DFT results

TASK predicts that AsOF (No. 9) (at 4 GPa) has a theoretical band gap Eg of 5.34 eV.
DFT (LDA) predicts that Sn2ZrPbO6 (No. 99) has a theoretical band gap Eg of 1.79 eV.
DFT-HSE06 gives 3C-AlN (at 12 GPa) a theoretical band gap Eg of 4.63 eV. In the lab, AlN (zincblende, F-43m) at ambient pressure shows a band gap of 5.34 eV.
MN15 predicts that SrCaAg4Ge2S8 (No. 16) has a theoretical band gap Eg of 3.04 eV.
DFT-HSE06 predicts that Ti2CrN3 (No. 139) has a theoretical band gap Eg of 0.00 eV.
DFT-PBEsol predicts that Pt6Cu8SnPb (No. 2) (-1% biaxial strain in the (001) plane) has a theoretical band gap Eg of 0.00 eV.
DFT-HSE06 gives PbBi2O6 (No. 162) a theoretical band gap Eg of 1.23 eV. Measurements on it find a band gap of 1.92 eV (PbSb2O6 type).
M06-SX gives C6H11NO2 (No. 33) (at 4 GPa) a theoretical band gap Eg of 6.86 eV.
DFT-HSE06 predicts that HfAuMn (No. 107) (remark: not the ground state) has a theoretical band gap Eg of 0.00 eV.
DFT-HSE06 predicts that CdSc2SiO6 (No. 146) (on the lattice of CdIn2SiO6) has a theoretical band gap Eg of 5.00 eV.
optB88-vdW predicts that Sr3Y4O9 (R3) has a theoretical band gap Eg of 3.80 eV.
GLLB-SC gives WSBr4 (No. 2) a theoretical band gap Eg of 2.35 eV.
HSE06+D3(BJ) gives CuC2N3 (No. 63) a theoretical band gap Eg of 3.44 eV.
DFT-HSE06 gives Pb3Ti2O5F4 (No. 139) (at 16 GPa) a theoretical band gap Eg of 2.91 eV.
DD-PBE0 gives Mg2C3 (Pnnm) a theoretical band gap Eg of 2.73 eV.
rMS-RPBEl gives MnP-type MoAs (Pnma) a theoretical band gap Eg of 0.00 eV.
MN12-SX gives ZnTa2O6 (C2) a theoretical band gap Eg of 5.69 eV. Experimentally, ZnTa2O6 (Pbcn) has a band gap of 4.36 eV.
HSE12 predicts that C12H10Cl2HgN2O4 (No. 2) (at 1 GPa) has a theoretical band gap Eg of 3.67 eV.
DFT-r2SCAN gives CsSiS3 (P-1) a theoretical band gap Eg of 2.65 eV.
DFT-HSE06 gives Mg3GeO (No. 221) a theoretical band gap Eg of 0.00 eV.
HSE12s predicts that UCuP2 (No. 139) (+4.5% biaxial strain in the (001) plane) has a theoretical band gap Eg of 0.00 eV.
DFT (LDA) predicts that MgSiO3 ilmenite (+3% biaxial strain in the (11-20) plane) has a theoretical band gap Eg of 5.60 eV. As measured, unstrained MgSiO3 (enstatite, Pbca) has a band gap of 8.8 eV (300 K, normal-incidence specular reflectance).
DFT-r2SCAN predicts that Pd3Ni4 (No. 44) (no spin) has a theoretical band gap Eg of 0.00 eV.
DFT-HSE06 predicts that Na2MgHgF6 (No. 146) (R3 order with 50% unlike pairs) has a theoretical band gap Eg of 4.60 eV.